RhAsS(1 1 0) surface (P213), film thickness 12.2 Å
functional: SG4
remark: doubtful: it includes the strain energy of another functional's geometry
surface energy: 1.72 J m-2

Cu2CdSnSSe3 (Cm)
functional: AK13
calculated max. energy gap near E_F: 0.935 eV
calculated gap between the highest occupied and lowest unoccupied levels: 0.449 eV

intermetallic VPdAu (I4mm)
functional: r²SCAN+D3(BJ)
remark: doubtful: it includes the strain energy of another functional's geometry
E_form: -0.14 eV atom⁻¹

Zr3GeO8 (I-42m), Na-on-Zr substitution (8-fold site), sublattice concentration 1/6
functional: PBE0
calculated max. energy gap near E_F: 3.118 eV
calculated gap between the highest occupied and lowest unoccupied levels: 0.995 eV
net spin magnetic moment per cell: 3 μB
max. atomic spin moment m_s: 0.730 μB

ordered Cd0.4Zn0.6O (Imm2), Ag-on-Cd substitution, sublattice concentration 1/6
functional: PBEsol
substitution energy: 2.77 eV

BiSeO3Cl (P212121), neutral F interstitial, 24-atom cell
functional: PBEsol
net spin magnetic moment per cell: 1 μB
max. atomic spin moment m_s: 0.133 μB

intermetallic HfCo4Ag (F-43m), Rh-on-Co substitution, sublattice concentration 1/16
functional: r2SCAN
substitution energy: -0.46 eV

titanium germanide (Ti5Ge3) (P63/mcm), Pt-on-Ge substitution, sublattice concentration 1/12
functional: r²SCAN+SOC
remark: doubtful: it includes the strain energy of another functional's geometry
substitution energy: 0.19 eV

magnesium cadmium zinc selenide (MgCd2ZnSe4) (P3m1)
functional: PBEsol
single-crystal elastic constant C13: 37.85 GPa
single-crystal elastic constant C33: 89.97 GPa
single-crystal elastic constant C44: 13.85 GPa
ν_H: 0.359
polycrystalline P-wave velocity: 3.858 km/s
speed of sound (shear waves, polycrystal): 1.808 km/s

Ti8Si2CN3 (Cm)
functional: HSEsol
calculated E_gap: 0.00 eV

copper cobalt telluride (CuCo2Te4) (I41/amd), Br-on-Te substitution, sublattice concentration 1/16
functional: vdW-DF-cx
D(E) averaged from about 0.4 eV below to about 0.4 eV above E_F: 0.523 states/eV per atom

YRuO3 (Pnma), (100) surface, 8.7 Å film
functional: PBEsol
remark: doubtful
surface energy: 1.60 J m-2

KCN (Pmmn), (001) surface, 5.3 Å film
functional: N12-SX
E_vac − E_CBM: 0.80 eV

CrTiSiN(11-20) surface (R3m), film thickness 8.7 Å
functional: r2SCAN
work function φ: 3.55 eV

MoNi2Si2 (P4/mbm)
functional: MACE-MPA-0 (machine-learned potential)
frequency of the lowest Γ-point optical mode (negative values denote imaginary frequencies): 103.8 cm-1

ordered Mg0.6Hg0.4Se (I-4m2), P-on-Se substitution (next to 4 Hg), sublattice concentration 1/25
functional: MACE-MPA-0 (machine-learned potential)
substitution energy: 0.82 eV

K2Na2HgAs2 (R-3m), (11-20) surface, 10.6 Å film
functional: HSE06
surface energy: 0.26 J m-2

barium magnesium hydride (Ba2MgH6) (Fm-3m), (1 1 1) surface, film thickness 4.6 Å
functional: HSE06
calculated E_gap: 3.80 eV

intermetallic Y2Pt4InAl(10-10) surface (P-3m1), film thickness 11.5 Å
functional: HSE06
calculated E_gap: 0.00 eV

SrIrBN (P4/nmm), C-on-N substitution, sublattice concentration 1/8
functional: HSE06
D(E) averaged from about 0.4 eV below to about 0.4 eV above E_F: 0.352 states/eV per atom

BaGaSbF(1 0 1) surface (P4/nmm), film thickness 8.3 Å
functional: r2SCAN
calculated E_gap: 0.57 eV

bismuth aluminum oxide (BiAlO3) (Pnma), (1 0 0) surface, film thickness 8.1 Å
functional: r2SCAN
valence band maximum below the vacuum level: 5.76 eV

magnesium tetraboride (MgB4) (Pnma), Pd-on-Mg substitution, sublattice concentration 1/8
functional: LDA
calculated max. energy gap near E_F: 0.369 eV
calculated gap between the highest occupied and lowest unoccupied levels: 0.000 eV

intermetallic Sr2Ir3AgGa4 (C222)
functional: PBEsol
D(E) averaged from about 0.4 eV below to about 0.4 eV above E_F: 0.467 states/eV per atom